Calculated properties

unpassivated clean GaAs(110) surface, reaction AsH2C(CH3)3(g) → AsHC(CH3)3* + H* (dissociative adsorption; AsHC(CH3)3 goes to the Ga atom and H to the As atom) at two top atoms that face each other across a trough (bare Ga and bare As), slab model with a 1.35 nm² lateral cell by transition-state theory on HSE06-D3(BJ)//r²SCAN+rVV10 (remark: r2SCAN+rVV10 missed its lab check on barriers) → lg(k/s⁻¹), adsorbed state → TS, at 400 °C 8.6, lg(k/s⁻¹), adsorbed state → TS, at 550 °C 9.3, lg(k/s⁻¹), adsorbed state → TS, at 700 °C 9.8
a-InGaZnO (In:Ga:Zn = 2:3:1), O atom (of a hydroxyl; neighbours Ga at 2.05 Å (which has 6 O), Ga at 2.12 Å (5 O), In at 2.25 Å (5 O); H at 0.972 Å; 0.97 Å from the defect) at an O vacancy holding two H (charge +2; as one H on metal and a hydroxyl; the missing O was bonded to 2 In and 2 Ga; nearest metals Ga at 1.9 Å, Ga at 2.4 Å, In at 2.5 Å, In at 3.0 Å and In at 3.4 Å) by r²SCAN (remark: such values missed their lab check; a learned potential made the glass) → ¹⁷O NMR quadrupolar coupling parameter C_Q -5.23 MHz, asymmetry parameter of the nuclear quadrupole interaction 0.57
a-In-Zn-O (cation ratio In:Zn = 1:1), In atom (neighbours O at 2.13, 2.15, 2.21, 2.22 and 2.28 Å; H at 1.93 Å; nearest metal Zn at 3.13 Å; 1.92 Å from the defect) at an O vacancy holding one H (charge +1; as H on metal; the missing O was bonded to 3 In; nearest metals In at 1.9 Å, In at 2.3 Å, In at 2.6 Å, Zn at 3.3 Å and Zn at 3.3 Å) by r²SCAN (remark: not checked against measurements; a learned potential made the glass; includes a lasting rearrangement of the glass; without the cell's charged background, about 0.2 eV higher per unit of positive charge; with the core hole its sign may differ) → initial-state In 1s core-level binding energy shift relative to the In average in the defect-free film 0.05 eV, initial-state contribution to the In 1s binding energy shift, referenced to the same atom with no defect present 0.18 eV
wurtzite Al$_{0.67}$Sc$_{0.33}$N(0001) thin-film capacitor with its top and bottom Mo(110) electrodes shorted together, 8 cation planes thick, ordered alloy with zigzag chains of the rarer cation, bcc Mo strained to fit the film, abrupt single-domain model, with Pt in place of the metal of the electrode's first plane at its top interface by RPBE on r²SCAN+rVV10 geometries (remark: not checked against measurements; an electrode reconstructed) → ΔΦ$_{Bn}$ (mean of top and bottom interfaces, up minus down polarization) -0.25 eV, areal energy difference ΔE/A (polarised up minus polarised down) -1.53 J m⁻²
elementary step CH$_3$CH(CH$_3$)OH(ad) → CH$_3$CH(CH$_2$)OH(ad) + H(ad) on acac-modified Rh(111) (ligand density 1.9 nm⁻²), 1.57 nm² cell, acac: acetylacetonate by harmonic transition-state theory on optB88-vdW//rev-vdW-DF2 (remark: the same calculation in rev-vdW-DF2 missed its lab check on clean surfaces' barriers; may be too fast, as any rise to the separated fragments isn't counted) → log10(k$_f$/s⁻¹) at 200 °C 4.6, log10(k$_f$/s⁻¹) at 300 °C 6.0, log10(k$_f$/s⁻¹) at 400 °C 7.0
Hf$_2$Si$_2$O$_5$N$_2$ (amorphous), reaction Hf-O + HBr → Hf-Br + H-O of one molecule with one Hf-O bond, reaction at the bond whose TS lies lowest of those examined by r²SCAN on r²SCAN+rVV10 geometries (remark: barely checked against measurements; a learned potential made the glass; probably about 0.2 eV too low, to judge by coupled cluster on molecules; the search is unsure in glasses with a metal; the molecule may have easier ways to react; the attacked bond doesn't fully break) → activation energy relative to the molecule's lowest-energy state next to the bond 0.14 eV
the gas-phase dissociation VCl3(NEt2)⁺ → VCl2(NEt2) + Cl⁺ by ωB97M-V//ωB97X-D3(BJ) (remark: not checked against measurements; the double hybrid and the other functionals disagree; a structure keeps a stray imaginary mode; the ion is at best metastable) → fragmentation energy at 0 K 7.70 eV
isolated slab with 6 metal-atom layers built from bulk antipolar Pbca Hf$_{0.5}$Zr$_{0.5}$O$_2$ in the (001) orientation, indexed on a 10.0 × 5.2 × 5.1 Å cell, Hf and Zr in alternate planes, bare, doped with 1 Ge for Hf per 53 Å² cell, dopants in the second cation layer by LDA on r²SCAN+rVV10 geometries (remark: the same calculation in r2SCAN+rVV10 missed its lab check) → ΔE$_{seg}$(Ge) relative to the middle of the film, < 0 if favorable -0.495 eV per Ge
aqueous-phase scission of the germanium–oxygen bond in GeH(SiH$_3$)$_2$-OH (a molecular model for SiGe) by the F⁻ ion, 3 additional explicit water molecules, 1 M etchant, associative mechanism by ωB97M-V/SMD//B3LYP-D4 (remark: this method missed its lab check) → free energy of the pre-reaction complex with respect to the isolated reactants at 25 °C 26.0 kJ mol⁻¹, Gibbs free energy of the intermediate (adduct) relative to the separated reactants at 25 °C 42.0 kJ mol⁻¹, Gibbs energy ΔG of the post-reactive complex relative to the reactants at infinite separation (25 °C) 87.5 kJ mol⁻¹
a-In$_2$O$_3$, In atom (bonded to 5 O at 2.07 to 2.20 Å), quenched, defect-free, sample ID 7 by r²SCAN with semicore states (remark: such values missed their lab check, which had only other elements; a learned potential made the glass) → QCC C_Q for In-115 82 MHz
F-terminated Si(100)-(2×1) (one F per dimer atom), one impact of a neutral 50 eV Ar atom, tilted 55° from normal incidence, impact parameter 1.84 Å relative to F 1.5 Å above the top and 1.23 Å relative to F 1.5 Å above the top, 0 K, depth referenced to the highest host atom (negative above) by r²SCAN molecular dynamics (remark: one trajectory, not a mean) → projectile depth at 0.8 fs -4.03 Å, projectile depth at 5 fs -3.66 Å, projectile depth at 9.2 fs -3.28 Å, projectile depth at 13.4 fs -2.91 Å, projectile depth at 17.6 fs -2.55 Å, projectile depth at 21.9 fs -2.19 Å
the reaction N2H4* → NH2NH* + H* on Mo(110) precovered with 1.7 C6H6 per nm², 1.75 nm² cell by RPBE//rev-vdW-DF2 (remark: not checked against measurements) → reaction energy at infinite separation of the adsorbed species -1.11 eV
pristine TiN(100), C atom (bonded to 3 H and B, and to Ti of the surface; one of 2 alike) of intact adsorbed BMe3, coverage = 0.86/nm2 by r²SCAN ΔSCF on r²SCAN+rVV10 geometries (remark: not checked against measurements) → initial-state part of the C 1s shift (relative to C bonded to 3 H and B in gaseous BMe3, after adding the adsorbate-free surface's work function) -0.08 eV
Ge-Si bond oxidation by H$_2$O$_2$ + NH$_3$ in water (SiGe, cluster model Ge(OH)$_3$-SiH$_3$), 1 mol dm⁻³ preassociated etchant, 3 further water molecules treated explicitly, oxidation in more than one elementary step by ωB97M-V/C-PCM//B3LYP-D4 (remark: this method missed its lab check; no saddle was found, so a constrained structure stands in for it) → Gibbs free energy of TS2 (Ge–Si bond cleavage) relative to the separated reactants at 25 °C 23.6 kJ mol⁻¹
Si-N bond-breaking reaction in wet etching of silicon nitride (modeled as a Si(NHSiH$_3$)(NH$_2$)$_2$-NHSiH$_3$ cluster) by aqueous HF$_2$⁻ with NH$_4$⁺, extra explicit H2O: 3, etchant: 1 mol/L, preassociated, mechanism: associative, path: alternative to lowest found by ωB97M-V/C-PCM//B3LYP-D4 (remark: this method missed its lab check; ωB97M-V's Si-N barriers are far below those from measured etch rates) → overall free-energy barrier ΔG‡ (25 °C, largest climb from the reactants or any earlier minimum) 44.3 kJ mol⁻¹
gas-phase dissociative ionization e⁻ + VH(vinyl)3 → V(vinyl)3 + H⁺ + 2 e⁻ by CCSD(T)//ωB97X-D3(BJ) (remark: not checked against measurements; some of this molecule's thresholds have a large triples correction) → thermochemical threshold at 0 K 15.71 eV